Calculated properties

r²SCAN gives Y2ScZrO [P4/mmm] a nearest-neighbour bond length d(Zr–O) of 2.23 Å, a nearest-neighbour bond length d(Y–O) of 2.46 Å and a nearest-neighbour bond length d(Y–Sc) of 3.32 Å.

r²SCAN predicts that LiTa2Ru3 [P4/mmm] has a nearest-neighbour bond length d(Ta–Ru) of 2.62 Å and a nearest-neighbour bond length d(Li–Ru) of 2.63 Å.

r²SCAN gives Ag2V3SeS6 [Amm2] a nearest-neighbour bond length d(V–S) of 2.34 Å, a nearest-neighbour bond length d(Ag–S) of 2.47 Å and a nearest-neighbour bond length d(Se–S) of 2.50 Å.

r2SCAN+U gives Eu2FeVO6 [P21/c] a nearest-neighbour bond length d(V–O) of 1.88 Å, a nearest-neighbour bond length d(Fe–O) of 2.01 Å and a nearest-neighbour bond length d(Eu–O) of 2.39 Å.

r²SCAN predicts that Na3Li2Co3N3 [P-62m] has a nearest-neighbour bond length d(Co–N) of 1.75 Å, a nearest-neighbour bond length d(Li–N) of 2.21 Å and a nearest-neighbour bond length d(Na–N) of 2.49 Å.

r²SCAN gives Y2IrP [Amm2] a nearest-neighbour bond length d(Ir–P) of 2.68 Å, a nearest-neighbour bond length d(Y–Ir) of 2.89 Å and a nearest-neighbour bond length d(Y–P) of 2.91 Å.

r²SCAN predicts that niobium copper germanide (Nb5Cu4Ge4) [I4/m] has a nearest-neighbour bond length d(Cu–Ge) of 2.38 Å and a nearest-neighbour bond length d(Nb–Ge) of 2.64 Å.

r²SCAN gives lithium osmium oxide (Li3OsO4) [P2/c] a nearest-neighbour bond length d(Os–O) of 1.90 Å and a nearest-neighbour bond length d(Li–O) of 2.03 Å.

r2SCAN+rVV10 gives potassium calcium actinium telluride (KCa2AcTe4) [P2/m] a nearest-neighbour bond length d(Ca–Te) of 3.17 Å, a nearest-neighbour bond length d(Ac–Te) of 3.31 Å and a nearest-neighbour bond length d(K–Te) of 3.35 Å.

r²SCAN predicts that intermetallic TaIrZn2 [Pmmn] has a NN Zn–Zn separation of 2.54 Å and a nearest-neighbour bond length d(Ta–Ir) of 2.57 Å.

r²SCAN gives Na2Li2NpO4 [C2/m] a nearest-neighbour bond length d(Li–O) of 1.90 Å, a nearest-neighbour bond length d(Np–O) of 2.18 Å and a nearest-neighbour bond length d(Na–O) of 2.43 Å.

r²SCAN predicts that intermetallic Fe2Ni5Ir2 [C2/m] has a nearest-neighbour bond length d(Fe–Ni) of 2.46 Å, a NN Ni–Ni separation of 2.48 Å and a nearest-neighbour bond length d(Fe–Ir) of 2.52 Å.

r²SCAN gives NaTiSn(PO4)3 [R3c] a nearest-neighbour bond length d(P–O) of 1.52 Å, a nearest-neighbour bond length d(Ti–O) of 1.93 Å, a nearest-neighbour bond length d(Sn–O) of 1.99 Å and a nearest-neighbour bond length d(Na–O) of 2.43 Å.

r²SCAN gives BaSiO3 [P2_1/c] a nearest-neighbour bond length d(Si–O) of 1.60 Å and a nearest-neighbour bond length d(Ba–O) of 2.62 Å.

r2SCAN+U gives Ra3Y2Cu2PtO10 [C2/m] a nearest-neighbour bond length d(Cu–O) of 1.97 Å, a nearest-neighbour bond length d(Pt–O) of 2.01 Å, a nearest-neighbour bond length d(Y–O) of 2.28 Å and a nearest-neighbour bond length d(Ra–O) of 2.58 Å.

r2SCAN+U predicts that cesium magnesium neptunium fluoride (Cs2Mg3NpF12) [R-3m] has a nearest-neighbour bond length d(Mg–F) of 1.94 Å, a nearest-neighbour bond length d(Np–F) of 2.19 Å and a nearest-neighbour bond length d(Cs–F) of 3.24 Å.

r²SCAN gives CaSbF5 [C2/c] a nearest-neighbour bond length d(Sb–F) of 1.98 Å and a nearest-neighbour bond length d(Ca–F) of 2.17 Å.

r²SCAN predicts that α-BaCr2O7 has a nearest-neighbour bond length d(Cr–O) of 1.59 Å and a nearest-neighbour bond length d(Ba–O) of 2.68 Å.

r²SCAN predicts that Hf2NiIr [P21/m] has a nearest-neighbour bond length d(Hf–Ni) of 2.65 Å and a nearest-neighbour bond length d(Hf–Ir) of 2.71 Å.

r2SCAN+rVV10 gives TaSeS [R3m] a nearest-neighbour bond length d(Ta–S) of 2.47 Å and a nearest-neighbour bond length d(Ta–Se) of 2.60 Å.

r²SCAN gives nickel ruthenium arsenide (NiRuAs) [F-43m] a nearest-neighbour bond length d(Ni–As) of 2.40 Å and a nearest-neighbour bond length d(Ru–As) of 2.40 Å.

r²SCAN predicts that hafnium nickel arsenide (Hf3Ni7As4) [C2/m] has a nearest-neighbour bond length d(Ni–As) of 2.33 Å, a nearest-neighbour bond length d(Hf–Ni) of 2.65 Å and a nearest-neighbour bond length d(Hf–As) of 2.74 Å.

r2SCAN+rVV10 predicts that Tl3Tm3US8 [R-3m] has a nearest-neighbour bond length d(Tm–S) of 2.70 Å, a nearest-neighbour bond length d(U–S) of 2.71 Å and a nearest-neighbour bond length d(Tl–S) of 3.22 Å.

r2SCAN+rVV10 gives Rb2SCl4 [I4/mmm] a nearest-neighbour bond length d(S–Cl) of 2.37 Å and a nearest-neighbour bond length d(Rb–Cl) of 3.32 Å.